Calculated properties

We ran DFT-PBEsol on RuCu3 (Pmmm) and found that its minimum optical phonon frequency ω_min at the Γ point (imaginary modes negative) is 101.3 1/cm, its electron-phonon coupling constant λ is 0.379 and its mean free path of electrons at 300 K is 7.225 nm.